Computed values

Crystal  Space group  System  Functional  Remark  Result
dehydrated a-SiO2 (strained, exposed Si sites, 1.4 free OH nm⁻²)  -  surface O atom (bonded to H and Si; donating an H bond to O; 0.8 Å below the adsorbate-free surface's top heavy atom) beside reacted BuPO3H2 (split into C4H10O3P (on Si) and H (on O)), coverage 0.69 per nm²  r²SCAN on r²SCAN+rVV10 geometries  one small patch, and a learned potential made the glass; the surface is metastable, as it has a lower form; other products may be lower  initial-state Bader charge of O (no core hole) -1.49 e; final-state partial charge on O from Bader analysis, including the charge of the core hole -1.02 e
InGaZnO4  P2/m  vacancy of O next to a vacancy of Zn, Ga and Zn ordered in rows, charge 0, on the O site with 2 Ga at 1.88 to 2.15 Å and 2 Zn at 1.97 Å  r²SCAN  -  Bader charge of one O atom 2.4 Å from the defect center (lower value of the 2 types at that distance) -1.28 e; Bader charge on a single O atom at 2.4 Å from the defect centre, the higher of 2 distinct values there -1.22 e; QTAIM charge of a single O atom 2.6 Å away from the defect centre -1.27 e; QTAIM charge of a single Ga atom 2.7 Å away from the defect centre 1.88 e; QTAIM charge of a single Zn atom 2.7 Å away from the defect centre 1.29 e; QTAIM charge of a single O atom 2.8 Å away from the defect centre -1.27 e
alpha-Al2O3  R-3c  interstitial Pt, charge 0  r²SCAN  -  QTAIM charge of a single O atom 1.9 Å away from the defect centre -1.39 e; QTAIM charge of a single O atom 2.0 Å away from the defect centre -1.43 e; QTAIM charge of a single Al atom 2.2 Å away from the defect centre 2.42 e; QTAIM charge of a single O atom 2.4 Å away from the defect centre -1.63 e; mean Bader charge per atom for 3 Al atoms lying 2.4 Å from the defect center 2.49 e; QTAIM charge of a single O atom 2.5 Å away from the defect centre -1.65 e
hydroxylated monoclinic HfO2(-111), with 2.3 terminal OH and 2.3 bridging OH per nm²  -  O atom (in C9H17HfN2O3; bonded to O and C; one of 2 alike) of the adsorbed product of the step O-Hf(C5H5)(NMe2)2* + O3 → O-Hf(NMe2)2(C5H5O3)* (earlier: HfCp(NMe2)3 binds at O-H and loses NMe2 as HNMe2), coverage 0.76 per nm²  r²SCAN on r²SCAN+rVV10 geometries  the product may have lower forms; less sure, as electrons probably drifted into a level that the hole pulls down  final-state partial charge on O from Bader analysis, including the charge of the core hole -0.29 e; increase in the adsorbate's Bader electron population with the core hole (an overestimate of the charge transfer) 0.15